First-principles data

rev-vdW-DF2 predicts that an ordered monolayer of the thiol C6H6S (R-SH → RS* + ½ H2, R = phenyl) on bare WC(0001), ending in W (3.42 molecules per nm², 1 per cell) (remark: this kind of calculation missed its lab check; such tilts were far too large; a ring has leant over, and binds through its carbons) has a tilt of the tails from the surface normal of 66 degrees.
rev-vdW-DF2 predicts that an ordered monolayer of the thiol C6H5F9S (R-SH → RS* + ½ H2, R = 1H,1H,2H,2H-perfluorohexyl) on bare (111)-oriented rhodium surface (coverage 2.3 molecules nm⁻², 1 per surface cell) (remark: this kind of calculation missed its lab check; such tilts were far too large) has a tilt of the tails from the surface normal of 58 degrees.
rev-vdW-DF2 predicts that an ordered monolayer of the phosphonic acid C18H39O3P (R-PO(OH)2 → RPO3* + H2, R = octadecyl) on bare (111)-oriented silver surface (coverage 4.63 molecules nm⁻², 1 per surface cell) (remark: this kind of calculation missed its lab check; such tilts were far too large) has a tilt of the tails from the surface normal of 38 degrees.
rev-vdW-DF2 gives an ordered monolayer of the phosphonic acid C7H9O3P (R-PO(OH)2 → RPO3H* + H*, R = benzyl, H* on a surface anion) on bare AlN(10-10) (3.24 molecules per nm², 1 per cell) (remark: this kind of calculation missed its lab check; such tilts were far too large; protons moved, so the layer isn't quite the equation's product) a tilt of the tails from the surface normal of 63 degrees.
rev-vdW-DF2 predicts that an ordered monolayer of the carboxylic acid C12H24O2 (R-COOH → RCOO* + ½ H2, R = undecyl) on bare (111)-oriented iridium surface (coverage 3.93 molecules nm⁻², 1 per surface cell) (remark: this kind of calculation missed its lab check; such tilts were far too large) has a tilt of the tails from the surface normal of 48 degrees.
rev-vdW-DF2 predicts that an ordered monolayer of the phosphonic acid C11H25O3P (R-PO(OH)2 → RPO3H* + H*, R = undecyl, H* on a surface anion) on uncoated rutile-phase TiO2(110) (coverage 2.61 molecules nm⁻², 1 per surface cell) (remark: this kind of calculation missed its lab check; sensitive to the slab's thickness; such tilts were far too large) has a tilt of the tails from the surface normal of 62 degrees.
rev-vdW-DF2 gives an ordered monolayer of the sulfonic acid C18H38O3S (R-SO3H → RSO3* + ½ H2, R = octadecyl) on bare (111)-oriented gold surface (coverage 3.43 molecules nm⁻², 1 per surface cell) (remark: this kind of calculation missed its lab check; such tilts were far too large; without the herringbone reconstruction) a tilt of the tails from the surface normal of 52 degrees.
rev-vdW-DF2 gives an ordered monolayer of the phosphonic acid C10H6F17O3P (R-PO(OH)2 → RPO3H* + H*, R = 1H,1H,2H,2H-perfluorodecyl, H* on a surface anion) on uncoated rutile-phase SnO2(110) (coverage 2.33 molecules nm⁻², 1 per surface cell) (remark: this kind of calculation missed its lab check; sensitive to the slab's thickness; such tilts were far too large; protons moved, so the layer isn't quite the equation's product) a tilt of the tails from the surface normal of 56 degrees.